Computed values

At the perturbation theory for the dielectric response (r2SCAN) level, indium tribromide [R-3c] shows an ε_∞ (polaron model input) of 4.82.